Simulation summary

We ran rev-vdW-DF2 on cyclo[CH2CH2CH2CH2CH2CH2] adsorbed on Ir(100) and found that its longest C-C bond length in the adsorbate is 1.53 Å and its C-H bond length of the adsorbed species is 1.14 Å.

When Ni(iPr-dad)2 adsorbed on Al/Ni-terminated NiAl(110) precovered with 7.3 CH3 per nm² (1.64 nm² cell, iPr-dad: 1,4-diisopropyl-1,4-diazabutadiene) is calculated with rev-vdW-DF2, the longest C-C bond length in the adsorbate is 1.53 Å, the longest Ni-N bond length in the adsorbate is 1.89 Å and the longest C-N bond length in the adsorbate is 1.47 Å.

We ran rev-vdW-DF2 on Zr(CH3NCH2)(N(CH3)2)2Cp adsorbed on Al-terminated D023-ZrAl3(110) and found that its longest C-C bond length in the adsorbate is 1.42 Å.

When Mo(PhEt)2 adsorbed on Mo(321) precovered with 9.0 NH per nm² (1.67 nm² cell, PhEt: ethylbenzene) is calculated with rev-vdW-DF2 (remark: the search may have missed a lower arrangement of the layer), the longest C-C bond length in the adsorbate is 1.53 Å and the longest Mo-C bond length in the adsorbate is 2.29 Å.

We ran rev-vdW-DF2 on Ti(CH3CH(CH3)O)4 adsorbed on Si-terminated C54-TiSi2(111) precovered with 3.3 N(CH3)2 per nm² (in-plane cell area 1.82 nm²) and found that its longest C-C bond length in the adsorbate is 1.53 Å, its longest Ti-O bond length in the adsorbate is 1.82 Å and its C-O bond length of the adsorbed species is 1.42 Å.